Calculated properties

At the PBE level, tetragonal BaFeSn2O6 (P4/mmm, No. 123) shows a mean density of states in a window of roughly ±0.2 eV centred on E_F of 0.363 states/eV per atom, a spin polarization near the Fermi level of -99.96 % and a maximum atom-resolved spin moment of 3.590 Bohr magnetons.

At the PET-MAD-S 1.6 (machine-learned potential) level, rhombohedral RuIrSi4 (R-3m, No. 166) (ε_biax = +1% in the (0001) plane) (remark: doubtful: it relaxed to a cell whose proportions differ from the given one's by over 8%) shows a V/N of 15.3 Å³ per atom.

At the PBEsol level, tetragonal Ba2FeNbO6 (P4/mmm, No. 123) (remark: not the ground state) shows a B_0 of 139 GPa.

According to CHGNet 0.3.0+D3(BJ) (machine-learned potential), CdZnSSe (P3m1) has a lowest optical phonon frequency at Γ (imaginary shown as negative) of 54.38 cm⁻¹.